DFT results

## monoclinic zirconia in P2_1/c, lanthanum-vacancy pair (La_Zr–Va_O), net charge +2, electron spin 1/2, host O site with 3 bonds to Zr averaging 2.09 Å, symmetry close to C1
r2SCAN on HSE06 geometries results
total net spin on lanthanum atoms: 0.00 electrons
total net spin on oxygen atoms: 1.05 electrons
total net spin on zirconium atoms: -0.04 electrons

## hexagonal La2O3 in P-3m1, Ni on La's site, charge +1, spin 2, about Cs symmetry
DD-PBE0 on HSE06 geometries results
remark: a lower, rearranged state exists
total net spin on lanthanum atoms: 0.02 electrons
total net spin on nickel atoms: 2.06 electrons
total net spin on oxygen atoms: 1.93 electrons